[r2SCAN+rVV10] bare Mo(110), Al atom (in C4H10Al; bonded to 2 C, and to 4 Mo of the surface) of reacted AlEt3 (split into C4H10Al (on Mo) and C2H5 (on Mo)), coverage 0.89 per nm² (remark: other products may be lower): shortest bond length Al-C = 1.98 Å, longest bond length Al-C = 2.09 Å, shortest bond length Al-Mo (to the surface) = 2.64 Å, longest bond length Al-Mo (to the surface) = 3.06 Å, height above the adsorbate-free surface's top heavy atom = 2.2 Å
[r2SCAN+rVV10] M-phase (P21/c) Hf0.5Zr0.5O2 (110) film with 8 layers of metal ions and vacuum on both sides, hafnium planes alternating with zirconium planes, each surface having 3 oxygen atom(s) per 38 Å² cell replaced with 2 fluorine atoms apiece (remark: not checked against measurements): spacing between cation layers 7 and 8 (counted from the face with the higher vacuum level) = 1.589 Å
[r²SCAN] RuAl in Pm-3m, [111] compression with full transverse and shear relaxation (remark: not checked against measurements; approximate; only a few wavevectors were tested): true stress at the first instability (by a soft phonon) = 64.4 GPa, engineering compressive strain at the first instability = 11.2 %
[PBEsol on r2SCAN geometries] interstitial ruthenium impurity in amorphous hydrogenated silicon-rich nitride (SiN:H, 13% H), charge q = +4, EF − E_VBM = Eg/2, mean of the per-cell minimum-energy sites (remark: not checked against measurements; the glass is a bond-switching model): solution energy (against bulk Ru) = 6.00 eV, solution energy (against a free Ru atom) = -1.76 eV
[transition-state theory on r2SCAN+rVV10] amorphous SiBCN with 8 at.% H (Si28B24N54C8H10 model), reaction Si-C + H2 → Si-H + H-C of one molecule with one Si-C bond, at one 1.77 Å bond picked for a low transition state and for a low product, with the attacked Si bonded to 2 N and 1 C, and the leaving C to 1 B and 2 Si at angles of 110° and 117° to the bond (remark: not checked against measurements; the glass is a bond-switching model; other bonds change too; this glass's gap and easiest reactions may be those of defects; may be several orders of magnitude too high; the attacked bond doesn't fully break; no tunnelling or back reaction): log10 of the rate constant in s⁻¹ (once the molecule is beside the bond, 25 °C) = -5.8, log10 of the rate per bond in s⁻¹ (in equilibrium with the gas at 1 bar, 25 °C) = -8.3
[r²SCAN] alpha-Si3N4 in P31c, La incorporated on the Si sublattice (La_Si), substitutional on Wyckoff letter c (multiplicity 6), nitrogen coordination number 4, mean neighbour distance 1.74 Å (remark: this charge state isn't settled): Bader charge of the La atom (defect charge +3) = 2.01 e, Bader charge of the La atom (defect charge +2) = 2.00 e, Bader charge of the La atom (defect charge -1) = 1.96 e, Bader charge of the La atom (defect charge -2) = 1.59 e
[r2SCAN+rVV10] initially bare Pd(111), after adsorbing 3.8 H per nm², reaction 1/2 H2(g) → H(surface), 0.79 nm² cell (remark: this method missed its lab check; its electronic state is in doubt; r2SCAN+rVV10's magnetism here may be an artefact): mean reaction energy (from zero up to this coverage) = -0.64 eV, mean reaction energy (from 1.3 per nm² up to this coverage) = -0.63 eV
[LAK on r2SCAN geometries] amorphous In-Zn-O with In:Zn = 1:1, O atom (bonded to 2 In and 2 Zn; 3.33 Å from the defect) at interstitial H (charge -1; as a hydroxyl; nearest metals Zn at 2.0 Å, In at 2.4 Å, In at 2.7 Å, In at 2.7 Å and In at 3.0 Å) (remark: such values missed their lab check; a learned potential made the glass; metals trap two of the electrons, and in HSE06 such forms are almost never as stable as charge +1): quadrupole coupling C_Q of ¹⁷O = -1.48 MHz
[rev-vdW-DF2] SiH2Cl adsorption on Si-terminated MnP-type RhSi(011), axes ordered b < a < c (remark: some starts fell apart, so it may be short-lived): shortest bond from adsorbate Si to surface Rh = 2.31 Å, shortest bond from adsorbate H to surface Rh = 1.88 Å, shortest bond from adsorbate Cl to surface Si = 2.46 Å, longest Si-H bond length within the adsorbate = 1.61 Å, Si-Cl bond length within the adsorbate = 2.23 Å
[r2SCAN+rVV10] a single W adatom on one layer of pseudomorphic Au on Ru(0001) (remark: the adatom is metastable, as it's lower once it enters or rearranges the surface; functionals disagree on its spin; the added element's arrangement is assumed): energy change on exchange with a surface atom = -4.223 eV
[transition-state theory on CCSD(T)//PBE0-D3(BJ)] gas-phase reaction InH2Me → InH + CH4 (remark: not checked against measurements): log10 of the high-pressure rate constant in s⁻¹ (200 °C) = -11.8, log10 of the high-pressure rate constant in s⁻¹ (300 °C) = -7.4, log10 of the high-pressure rate constant in s⁻¹ (400 °C) = -4.2
[r²SCAN] amorphous In-Ga-Zn oxide (In:Ga:Zn = 3:1:1), O atom (bonded to 2 In and 1 Ga; to 3 In and 1 Ga without the defect; 2.72 Å from the defect) at interstitial H (charge -1; as H on metal; nearest metals In at 1.7 Å, In at 2.1 Å, In at 3.1 Å, In at 3.5 Å and Ga at 4.0 Å) (remark: not checked against measurements; a learned potential made the glass; usually not the lowest form at this charge; includes a lasting rearrangement of the glass; without the cell's charged background, about 0.2 eV higher per unit of positive charge; with the core hole its sign may differ): initial-state O 1s binding-energy shift (relative to its element's mean in the defect-free film) = 0.20 eV, initial-state O 1s binding-energy shift (relative to the same atom without the defect) = -0.10 eV
[r2SCAN on r2SCAN+rVV10 geometries] TaN(100) (cubic, clean, distorted), surface N atom (bonded to 5 Ta, and to Si of the adsorbate; 0.6 Å below the adsorbate-free surface's top heavy atom) beside intact adsorbed SiH4, θ = 0.65 nm⁻² (remark: the thin slab distorts; the surface is metastable, as it has a lower form; at best metastable, as a reacted form is lower): Bader charge of N (ground state) = -2.02 e, Bader charge of N (with the core hole, counting its charge) = -1.61 e
[LAK on r2SCAN geometries] amorphous In-Ga oxide (In:Ga = 1:2), In atom (neighbours O at 2.19, 2.21, 2.23, 2.28 and 2.30 Å; H at 1.87 Å; nearest metal Ga at 3.14 Å; 1.87 Å from the defect) at interstitial H (charge -1; as H on metal; nearest metals In at 1.9 Å, In at 1.9 Å, Ga at 2.7 Å, Ga at 2.8 Å and Ga at 3.3 Å) (remark: such values missed their lab check, which had only other elements; a learned potential made the glass; usually not the lowest form at this charge; the sign means little, as η is near 1): quadrupole coupling C_Q of ¹¹⁵In = 202 MHz, field-gradient asymmetry η = 0.97
[LDA on r2SCAN+rVV10 geometries] short-circuited capacitor of tetragonal P4mm KNbO3(001) with Ir-terminated IrAl(001) electrodes, 17 cation-containing layers, NbO2 facing the electrodes, IrAl of CsCl type strained into registry with the film, atomically abrupt, monodomain (remark: the same calculation in HSE06 missed its lab check; the electrode is strained by up to 6.1%; sensitive to the k-mesh; carriers spilled into the film in r2SCAN+rVV10, so barriers and fields reflect a pinned band edge, not the interface): electron barrier (interface that the polarization points away from) = 0.03 eV, electron barrier (interface that the polarization points toward) = -0.53 eV, hole barrier (interface that the polarization points away from) = 1.49 eV, hole barrier (interface that the polarization points toward) = 2.05 eV
[RPBE on rescaled r2SCAN geometries] Al3Sc in Pm-3m, free-standing wire, 1.3 nm across and running along [100],, 32 atoms/cell, cell formula Al24Sc8 (remark: not checked against measurements): excess energy over the bulk crystal (0 K) = 0.471 eV/atom, excess energy per nominal surface area (0 K) = 1.41 J/m²
[r2SCAN + defect scattering theory] Ni2Al3 in P-3m1, Al-site vacancy (V_Al), Wyckoff position 1a of Al (remark: not checked against measurements): residual resistivity in the dilute limit (averaged over directions) = 16.3 μΩ cm per at.%, residual resistivity in the dilute limit (along a) = 15.0 μΩ cm per at.%, residual resistivity in the dilute limit (along c) = 19.1 μΩ cm per at.%
[r2SCAN ΔSCF] non-crystalline In–Ga–Zn oxide with [In]:[Ga]:[Zn] = 5:1:6, In atom (neighbours O at 2.09, 2.18, 2.24, 2.26 and 2.33 Å; H at 1.87 Å; nearest metal In at 3.06 Å; 1.87 Å from the defect) at an O vacancy holding two H (charge 0; as two H on metals; the missing O was bonded to 3 In; nearest metals In at 2.0 Å, In at 2.4 Å, In at 2.5 Å, In at 2.6 Å and In at 3.1 Å) (remark: not checked against measurements; a learned potential made the glass; includes a lasting rearrangement of the glass): core-level In 3d binding-energy shift (relative to its element's mean in the defect-free film) = 0.08 eV
[PBE0-D3(BJ)] gaseous Nb(NtBu)I3: Nb-N distance (centre to ligand) = 1.711 Å, Nb-I distance (centre to ligand) = 2.650 Å, intrinsic atomic orbital charge on the central Nb = 0.93 e, Bader charge on the central Nb = 1.97 e
[PBEsol (partly with r2SCAN force constants) + T-matrix and Boltzmann transport] C in Fd-3m, Pd on a lattice site (Pd_C), 1 × 10^20 defects per cm^3, each with charge -1 and 3 unpaired electrons, no phonon scattering by free carriers (remark: the same calculation in r2SCAN missed its lab check on dopants that give free carriers; leaves out scattering by the defect's spin or reorientation; from a small supercell, whose images affect the defect strongly): lattice thermal conductivity at 300 K (free paths limited by boundaries to 20 nm) = 63.7 W/(m K), lattice thermal conductivity at 300 K (free paths limited by boundaries to 100 nm) = 172 W/(m K), lattice thermal conductivity at 300 K (free paths limited by boundaries to 1000 nm) = 324 W/(m K)
[ωB97M-V//ωB97X-D3(BJ)] ionizing collision of an electron with a free WO2Cl2 molecule producing WO2Cl + Cl⁺ + 2e (remark: not checked against measurements): thermochemical threshold energy at 0 K = 17.53 eV
[r2SCAN with HSE06 band edges] Si2ON2 in Cmc21, Pt on Si's site (remark: such peaks were too low in GaN): emission peak if radiative (electron capture at charge 0) = 3.29 eV
[ωB97M-V//ωB97X-D3(BJ)] the gas-phase dissociation FeCp(SiH3)(CO)2⁺ → FeCp(SiH3)(CO)⁺ (rearranged) + CO (remark: not checked against measurements; the double hybrid and the other functionals disagree; a ground state's spin is unsure): dissociation energy at 0 K = 1.06 eV
[rev-vdW-DF2] surface-bound CH3O on the mixed Hf/N-terminated (100) plane of HfN, 1.03 nm² of surface per periodic cell (remark: the surface itself rearranges; the program warned about an electronic state; may be far too high, as forms that rebuild the surface were set aside): work function (12.7 per nm²) = 2.90 eV, mean Bader charge per adsorbate (12.7 per nm²) = -0.63 e
[r2SCAN+rVV10//rev-vdW-DF2] dissociation of adsorbed SiH3CH3 to adsorbed CH3 and SiH3 on Si-terminated TiSi(210) (lattice constants b < c < a) (remark: the same calculation in rev-vdW-DF2 missed its lab check): activation barrier from the adsorbed reactant = 1.21 eV, energy of the transition state relative to the gas-phase reactant = -0.02 eV
[LC-ωPBE-D3(BJ)/SMD//B3LYP-D4] SiGe oxide etching by HF2⁻(aq) (cluster SiF3-OGe(OH)3, Si-O bond broken), 3 additional explicit water molecules, 1 M etchant, associative mechanism (remark: this method missed its lab check; the change with temperature is unreliable): log10 of the Eyring rate per bond in s⁻¹ (80 °C, 1 mol/L of etchant) = 8.3
[RPBE ΔSCF on r2SCAN+rVV10 geometries] Ir(111), with a quarter layer of O in fcc hollows (2×2), C atom (bonded to H and 2 C; one of 4 alike) of intact adsorbed benzotriazole, coverage 0.98 per nm² (remark: its lab check passed, but had no case like this; a charge-transfer final state, so the main line may lie higher): core-level C 1s binding energy (from the Fermi level, calibrated to one measured line) = 284.37 eV
[r2SCAN-D4//ωB97X-D3(BJ)] ionizing collision of an electron with a free SbFCl2 molecule producing SbCl2 + F⁺ + 2e (remark: not checked against measurements): thermochemical threshold energy at 0 K = 22.16 eV
[dielectric-dependent range-separated hybrid r2SCAN] Ag on S's site in free-standing monolayer 2H-MoS2: most stable charge with Fermi level in mid gap = 0.00 e, highest stable charge = 1 e, lowest stable charge = -1 e
[RPBE + transition-state theory with r2SCAN vibrations] Rh vacancy on Rh-terminated Pnma Rh2Si(100), lowest-energy termination, no surface reconstruction (remark: the same calculation in r2SCAN missed its lab check on pure metals' adatoms; a lower form of the defect may exist): log10 of the defect's own diffusion coefficient in cm²/s at 300 °C (along [010]) = -7.6, log10 of the surface mass-transport diffusivity δD in cm³/s at 100 °C (along [010], stoichiometric crystal) = -21.8, log10 of the surface mass-transport diffusivity δD in cm³/s at 300 °C (along [010], stoichiometric crystal) = -18.0, log10 of the surface mass-transport diffusivity δD in cm³/s at 400 °C (along [010], stoichiometric crystal) = -17.0
[HSE06 on r2SCAN+rVV10 geometries] antipolar orthorhombic (Pbca) HfO2 with Ce on 6.25% of the cation sites, clamped to the polar phase's (111) plane at +3% biaxial strain, in its own lowest orientation, one quasi-random Hf30Ce2O64 cell (remark: not checked against measurements): energy relative to the polar Pca21 film = 4.1 meV per formula unit
[transition-state theory on rev-vdW-DF2//r2SCAN+rVV10] amorphous Al2O3 with 7.2 OH per nm², tetrakis(dimethylamido)titanium adsorbed, 1.11 nm² cell (remark: not checked against measurements; one patch of a glass that a learned potential made; the slab has a lower form): Arrhenius activation energy of molecular desorption (250 °C) = 1.17 eV, log10 of the rate constant of molecular desorption in s⁻¹ (150 °C) = 8.3, log10 of the rate constant of molecular desorption in s⁻¹ (250 °C) = 11.0, log10 of the rate constant of molecular desorption in s⁻¹ (350 °C) = 12.8